DFT results

At the r²SCAN level, SrCa₃Ir₂Ag₂N₂ in Pmma shows a heat of formation of -0.6 eV atom⁻¹.

At the r²SCAN level, Ge₅S₂SeTe₂ in I4mm shows a heat of formation of -0.1 eV atom⁻¹.